RPA@r2SCAN run on rhombohedral W5Ta3 in #155 finished: mixing enthalpy (reference states: W and Ta, both in space group Pm-3n) = -23.31 meV/atom